Simulation summary

At the HSE06 on r2SCAN geometries level, an O atom (bonded to 1 Ga and 3 Zn; 3.38 Å from the defect) at an O vacancy (charge 0; the missing O was bonded to 1 In, 1 Ga and 2 Zn; nearest metals Ga at 1.4 Å, Zn at 1.4 Å, In at 2.5 Å, Zn at 2.7 Å and Zn at 3.4 Å) in a-InGaZnO (In:Ga:Zn = 1:3:2) (remark: such values missed their lab check; a learned potential made the glass) shows a ¹⁷O quadrupolar coupling constant C_Q of 3.33 MHz.

According to DFT (r2SCAN), an O atom (bonded to 3 In and 1 Zn; 2.59 Å from the defect) at an O vacancy holding two H (charge +2; as one H on metal and a hydroxyl; the missing O was bonded to 2 In and 1 Zn; nearest metals In at 2.1 Å, Zn at 2.1 Å, In at 2.2 Å, Ga at 2.9 Å and Zn at 3.4 Å) in amorphous InGaZnO4 (cooled at 3 K/ps) (remark: such values missed their lab check; a learned potential made the glass) has a ¹⁷O quadrupolar coupling constant C_Q of -2.69 MHz and an asymmetry parameter η of the electric field gradient tensor of 0.21.

According to LAK on r2SCAN geometries, an O atom (bonded to 1 In, 1 Ga and 2 Zn at 1.86 to 2.26 Å) in a-InGaZnO (In:Ga:Zn = 1:1:2) (undefected host, quenched structure no. 2) (remark: such values missed their lab check; a learned potential made the glass) has a ¹⁷O quadrupolar coupling constant C_Q of -3.32 MHz.

According to DFT (r2SCAN), an O atom (bonded to 3 In; 3.30 Å from the defect) at an O vacancy holding two H (charge 0; as two H on metals; the missing O was bonded to 3 In and 1 Zn; nearest metals In at 2.1 Å, In at 2.2 Å, Zn at 2.3 Å, In at 3.1 Å and In at 3.2 Å) in amorphous In-Ga-Zn oxide (In:Ga:Zn = 10:1:1) (remark: such values missed their lab check; a learned potential made the glass) has a ¹⁷O quadrupolar coupling constant C_Q of -2.89 MHz and an asymmetry parameter η of the electric field gradient tensor of 0.32.

According to LAK on r2SCAN geometries, an O atom (bonded to 3 In and 1 Ga; 2.83 Å from the defect) at an O vacancy (charge +2; the missing O was bonded to 3 In and 1 Zn; nearest metals In at 2.4 Å, In at 2.4 Å, In at 2.5 Å, Zn at 2.5 Å and Zn at 3.2 Å) in a-InGaZnO (In:Ga:Zn = 4:1:1) (remark: such values missed their lab check; a learned potential made the glass) has a ¹⁷O quadrupolar coupling constant C_Q of -2.62 MHz.

At the HSE06 on r2SCAN geometries level, an O atom (bonded to 4 In at 2.18 to 2.26 Å) in amorphous In-Zn-O with In:Zn = 5:1 (undefected host, quenched structure no. 1) (remark: such values missed their lab check; a learned potential made the glass) shows a ¹⁷O quadrupolar coupling constant C_Q of 1.70 MHz.

At the DFT (r2SCAN) level, an O atom (bonded to 2 In and 1 Ga; 3.88 Å from the defect) at an O vacancy holding one H (charge -1; as H on metal; the missing O was bonded to 1 In, 1 Ga and 1 Zn; nearest metals Ga at 1.4 Å, In at 1.8 Å, Zn at 2.2 Å, In at 3.2 Å and Zn at 3.3 Å) in amorphous In-Ga-Zn oxide (In:Ga:Zn = 4:2:3) (remark: such values missed their lab check; a learned potential made the glass; it may ionize in a larger cell; metals trap two of the electrons, and in HSE06 such forms are almost never as stable as charge +1; the sign means little, as η is near 1) shows a ¹⁷O quadrupolar coupling constant C_Q of -3.95 MHz and an asymmetry parameter η of the electric field gradient tensor of 0.94.

At the DFT (r2SCAN) level, an O atom (bonded to 1 In and 3 Zn; to 1 In and 4 Zn without the defect; 3.22 Å from the defect) at an O vacancy (charge 0; the missing O was bonded to 2 In and 2 Zn; nearest metals In at 1.4 Å, Zn at 2.1 Å, In at 2.7 Å, Zn at 3.2 Å and Zn at 3.3 Å) in amorphous In-Zn-O with In:Zn = 1:3 (remark: such values missed their lab check; a learned potential made the glass; includes a lasting rearrangement of the glass) shows a ¹⁷O quadrupolar coupling constant C_Q of -1.35 MHz and an asymmetry parameter η of the electric field gradient tensor of 0.68.

According to LAK on r2SCAN geometries, an O atom (bonded to 2 In, 1 Ga and 1 Zn; to 2 In and 1 Ga without the defect; 3.02 Å from the defect) at interstitial H (charge +1; as a hydroxyl; nearest metals Zn at 2.3 Å, Zn at 2.3 Å, In at 2.6 Å, Ga at 2.8 Å and In at 3.0 Å) in a-InGaZnO (In:Ga:Zn = 2:1:1) (remark: such values missed their lab check; a learned potential made the glass) has a ¹⁷O quadrupolar coupling constant C_Q of 3.08 MHz.

At the DFT (r2SCAN) level, an O atom (bonded to 1 Ga and 3 Zn; 2.63 Å from the defect) at an O vacancy holding one H (charge -1; as H on metal; the missing O was bonded to 1 Ga and 3 Zn; nearest metals Ga at 1.7 Å, Zn at 2.0 Å, Zn at 2.5 Å, Zn at 2.6 Å and Zn at 3.3 Å) in a-InGaZnO (In:Ga:Zn = 1:1:4) (remark: such values missed their lab check; a learned potential made the glass; it may ionize in a larger cell; metals trap two of the electrons, and in HSE06 such forms are almost never as stable as charge +1; includes a lasting rearrangement of the glass) shows a ¹⁷O quadrupolar coupling constant C_Q of -2.93 MHz and an asymmetry parameter η of the electric field gradient tensor of 0.68.

According to r2SCAN with semicore states, an O atom (bonded to 1 In and 2 Ga at 1.92 to 2.14 Å) in a-InGaZnO (In:Ga:Zn = 2:2:1) (undefected host, quenched structure no. 6) (remark: such values missed their lab check; a learned potential made the glass) has a ¹⁷O quadrupolar coupling constant C_Q of 5.69 MHz.

According to DFT (r2SCAN), an O atom (of a hydroxyl; neighbours In at 2.13 Å (which has 6 O), In at 2.29 Å (6 O), In at 2.36 Å (6 O); H at 0.997 Å; 1.0 Å from the defect) at interstitial H (charge -1; as a hydroxyl; nearest metals In at 2.6 Å, In at 2.7 Å, In at 2.8 Å, In at 2.9 Å and In at 2.9 Å) in In₂O₃ (amorphous) (remark: such values missed their lab check; a learned potential made the glass; it may ionize in a larger cell; metals trap two of the electrons, and in HSE06 such forms are almost never as stable as charge +1; includes a lasting rearrangement of the glass) has a ¹⁷O quadrupolar coupling constant C_Q of -4.41 MHz and an asymmetry parameter η of the electric field gradient tensor of 0.29.

At the DFT (r2SCAN) level, an O atom (bonded to 1 In and 3 Zn; 3.96 Å from the defect) at an O vacancy holding two H (charge +2; as one H on metal and a hydroxyl; the missing O was bonded to 2 In and 2 Zn; nearest metals Zn at 1.9 Å, In at 2.0 Å, In at 2.3 Å, Zn at 3.0 Å and Zn at 3.5 Å) in amorphous In-Zn-O with In:Zn = 1:2 (remark: such values missed their lab check; a learned potential made the glass; the sign means little, as η is near 1) shows a ¹⁷O quadrupolar coupling constant C_Q of 1.92 MHz and an asymmetry parameter η of the electric field gradient tensor of 0.96.

According to DFT (r2SCAN), an O atom (bonded to 3 In; 3.76 Å from the defect) at interstitial H (charge +1; as a hydroxyl; nearest metals In at 2.6 Å, In at 2.7 Å, Zn at 2.9 Å, In at 2.9 Å and In at 3.1 Å) in amorphous In-Ga-Zn oxide (In:Ga:Zn = 3:1:1) (remark: such values missed their lab check; a learned potential made the glass) has a ¹⁷O quadrupolar coupling constant C_Q of 5.00 MHz and an asymmetry parameter η of the electric field gradient tensor of 0.59.